Calculated properties

Formula  System  Method  Enthalpy relative to the R-3 phase [meV/atom]
Ge-IV  at 2.5 GPa  Tersoff (force field)  -43.21